Q: What does BEEF-vdW give for BeCs<sub>4</sub>Sb<sub>2</sub> (R-3m) (remark: without LO-TO splitting)?
A: The ω<sub>max</sub>(Γ) is 669 1/cm.

Task: estimate the MACE-MPA-0 (machine-learned potential) result for Na<sub>2</sub>RbH<sub>3</sub> (Immm) (remark: without LO-TO splitting).
Answer: ω<sub>max</sub>(Γ) 913 1/cm

Q: What does GGA-PBEsol give for Cu2ZnHfS4 (I-42m) (+0.8% biaxial strain in the (001) plane) (remark: without LO-TO splitting)?
A: The ω<sub>max</sub>(Γ) is 366 1/cm.

Q: What does r2SCAN meta-GGA give for MgCsN<sub>3</sub>O<sub>6</sub> (R3) (remark: without LO-TO splitting)?
A: The ω<sub>max</sub>(Γ) is 1422 1/cm.